First-principles data

HgGaBr4 [P-1], at 3 GPa by GW (G0W0 from r²SCAN) -> calculated Eg (direct) 4.154 eV
CsI6LaTl2 [#146], lattice parameters set to RbLaTl2I6 values by SCAN -> calculated Eg (direct) 3.379 eV
HgSeTeZn [#24], pressure: 8 GPa by DFT-LDA (remark: doubtful: the gap is so narrow that the bands may be crossed or inverted) -> calculated Eg (direct) 0.114 eV
Cd2Pb2S3Se [#166] by mBEEF -> calculated Eg (direct) 1.343 eV
Al2BP3 [#119], +6.75% shear deformation between [110] and [001] by DD-RSH-CAM -> calculated Eg (direct) 1.771 eV
InGaPSb [Pmm2], +1% biaxial strain in the (100) plane by hybrid DFT (HSE06) -> calculated Eg (direct) 0.188 eV
InPSr [#156], lattice parameters set to SrInAs values by DFT (PBEsol) -> calculated Eg (direct) 0.808 eV
RbK3Zn2As2H2 [Pm], -2.4% uniaxial strain along [001] by evGW@r²SCAN -> calculated Eg (direct) 3.441 eV